Simulation summary

gaseous CrOF2, name: difluorooxochromium; ωB97X-D3(BJ); r(Cr-O): 1.528 Å; distance between the central Cr atom and a coordinating F atom: 1.744 Å; F–Cr–F angle: 117 deg; F–Cr–O angle: 122 deg
gas-phase reaction CrO2Cl2 + HCOOH → CrO2(HCOO)Cl + HCl; ωB97X-D3(BJ); new Cr–O bond length in the first product: 1.78 Å; Cr-O Mayer BO (bond formed, product 1): 0.89; Cr Hirshfeld charge (first product): 0.77 e; H-Cl distance (new bond, second product): 1.28 Å; Mayer bond order of the new H-Cl bond in the second product: 0.99
gaseous CrO2H2, name: dihydridodioxochromium; ωB97X-D3(BJ); distance between the central Cr atom and a coordinating O atom: 1.533 Å; distance between the central Cr atom and a coordinating H atom: 1.568 Å; H–Cr–H angle: 124 deg; H–Cr–O angle: 105 deg; O–Cr–O angle: 112 deg
gaseous CrO2F2⁻, doublet, anion of: difluorodioxochromium; ωB97X-D3(BJ); distance between the central Cr atom and a coordinating O atom: 1.578 Å; distance between the central Cr atom and a coordinating F atom: 1.800 Å; F–Cr–F angle: 98 deg; F–Cr–O angle: 110 deg; O–Cr–O angle: 117 deg
gaseous Cr(acac)3, name: tris(acetylacetonato)chromium; ωB97X-D3(BJ); distance between the central Cr atom and a coordinating O atom: 1.969 Å; min ∠O-Cr-O: 89 deg; maximum O-Cr-O angle: 179 deg
gaseous CrO2I2; PBE0-D3(BJ); Cr-L bond length (L bound through O): 1.539 Å; Cr-L bond length (L bound through I): 2.459 Å; IAO charge on the central Cr: 1.14 e; Bader charge of the central Cr atom: 1.76 e